DFT results

NaAg2InCl6 (space group R3) by MACE-MPA-0 (machine-learned potential) -> formation energy -1.10 eV atom⁻¹
Pd$_2$Y$_3$ (space group No. 148), neutral palladium self-interstitial, 30-atom cell, Y-rich growth conditions by r2SCAN+D3(BJ)-ATM -> energy of formation 0.69 eV
CuHf$_4$P (space group No. 124), (101) face, d$_{slab}$ = 4.0 Å by GGA-PBEsol -> surface energy γ 1.97 J/m2
Al$_3$PdSr (space group No. 107), (100) face, d$_{slab}$ = 6.5 Å by optB88-vdW -> work function Φ 3.67 eV
CoRuVMg (space group No. 216) by r2SCAN+rVV10 (remark: doubtful: the average over energy may be far from the value at the Fermi level itself, and can even change the other way) -> N(E) within ~0.4 eV of E$_F$ 0.430 states/eV per atom
AlVO$_3$ (space group No. 11), (110) face, d$_{slab}$ = 10.4 Å by SCAN+rVV10 (remark: not the ground state) -> total magnetic moment per atom 0.40 μB per atom
LiNaCs$_2$Ge$_2$F$_{12}$ (space group No. 5) by HSE -> photon energy at which the absorption coefficient reaches 10 μm⁻¹ 9.300 eV, reflectance at 589 nm 2.381 %, refractive index at a wavelength of 589 nm 1.365, extinction coefficient κ (λ = 589 nm) 0.000, refractive index at a wavelength of 193 nm 1.429, extinction coefficient κ (λ = 193 nm) 0.000
Zn$_6$AgPd$_2$ (space group No. 189), (10$\bar{1}$0) face, d$_{slab}$ = 6.4 Å by r2SCAN+SOC -> work function Φ 4.58 eV
FeRuP$_4$ (space group No. 10), (110) face, d$_{slab}$ = 12.2 Å by N12 (remark: doubtful: it includes the strain energy of another functional's geometry) -> surface energy γ 1.63 J/m2
Ni$_2$CuAgRu$_2$ (space group No. 6) by HSEsol -> computed energy band gap 0.00 eV
PbIn$_2$F$_4$ (space group No. 139), 2D form, 3L by r²SCAN -> ionization energy 4.70 eV
ZnCu$_4$Sr$_2$Si$_3$ (space group No. 115) by SG4 -> N(E) within ~0.4 eV of E$_F$ 0.425 states/eV per atom
Al$_3$Ga$_4$As$_6$Sb (space group No. 8), neutral aluminum vacancy (site 1 of 3), 56-site supercell, all Δμ = 0 relative to the elemental phases by r²SCAN (remark: doubtful) -> energy of formation 3.32 eV
Hf$_2$VSe$_2$S$_4$ (space group No. 12) by LDA (remark: doubtful: it includes the strain energy of another functional's geometry) -> formation energy -1.28 eV atom⁻¹
Hf$_5$ScC$_6$ (space group No. 12) by r²SCAN -> N(E) within ~0.4 eV of E$_F$ 0.215 states/eV per atom
SnTi$_8$ (space group No. 139), neutral tin on the titanium site (next to 1 Sn and 11 Ti), simulation box of 27 atoms by r²SCAN -> mean outward relaxation of the nearest neighbours around the defect 0.034 angstrom, largest atomic shift in the host crystal 0.095 angstrom
Pb$_2$MgS$_2$Se (space group No. 164), neutral lead on the sulfur site, simulation box of 24 atoms by r²SCAN (remark: doubtful: the moment doesn't fit the electron count, so bands are partly filled on this k-mesh) -> total magnetization of the cell 1.889 μB, largest local magnetic moment (spin contribution) 0.477 μB
Ga$_2$SSe$_2$ (space group No. 8) by PET-MAD-S 1.6 (machine-learned potential) -> bulk modulus 33 GPa
MoW$_3$Nb$_3$ (space group No. 8), bismuth at the tungsten position (site 1 of 3), 1-in-12 replacement by r2SCAN+rVV10 -> N(E) within ~0.4 eV of E$_F$ 0.647 states/eV per atom
AlCoMn$_2$ (space group No. 216), rhodium at the cobalt position, 1-in-8 replacement by vdW-DF-cx (remark: doubtful: the moment doesn't fit the electron count, so bands are partly filled on this k-mesh) -> total magnetization of the cell 56.41 μB, largest local magnetic moment (spin contribution) 3.224 μB
Cd$_2$BaCs$_2$Se$_4$ (space group No. 12), (010) face, d$_{slab}$ = 8.9 Å by GGA-PBEsol -> E$_{vac}$ − E$_{CBM}$ 2.81 eV
NbLa$_6$O$_{12}$ (space group No. 148), selenium at the oxygen position (next to 4 La), 8.33% Se substitution by r²SCAN (remark: doubtful: the result may have an error that comes from the set-up or the analysis) -> mean dopant–neighbour distance over the 4 closest atoms 2.927 angstrom
Al$_6$ZrSc$_2$ (space group No. 191), neutral zirconium vacancy, 54-site supercell, all Δμ = 0 relative to the elemental phases by r²SCAN -> energy of formation 2.59 eV
In3N2As (space group P3m1), Ga substituting for In (site 1 of 6), 1 in 18 by r²SCAN -> substitutional energy -0.94 eV